Calculated properties

crystal & system & functional & remark & result \\
\hline
CHCHO on Cu(111) & - & rev-vdW-DF2 & - & nearest surface Cu distance from adsorbate C 2.03 angstrom; nearest surface Cu distance from adsorbate O 1.98 angstrom; longest C-H bond length in the adsorbate 1.11 angstrom; length of the C–C bond in the adsorbed state 1.42 angstrom; C–O bond length in the adsorbate 1.28 angstrom \\
3-hexyne adsorbed on bare Cu2O(111) & molecularly adsorbed at 0.81 per nm² & r2SCAN+rVV10 & the surface is metastable, as it has a lower form; a bond of the surface opens & minimum C-Cu distance between adsorbate C and surface Cu 1.90 angstrom; minimum C-O distance between adsorbate C and surface O 1.38 angstrom; largest C-C bond length change, adsorbed minus free molecule 0.188 angstrom \\
CH$_{3}$ on the Al-terminated CuAl$_{2}$(001) slab (θ phase, initial Cu adatom density 21.9 per nm²) & surface cell area 1.46 nm² & rev-vdW-DF2 & the surface itself rearranges; the layer rearranges into a lower form than its reference; the layer has a lower arrangement that the search missed; the layer is metastable & nearest surface Cu distance from adsorbate C 2.13 angstrom; longest C-H bond length in the adsorbate 1.12 angstrom \\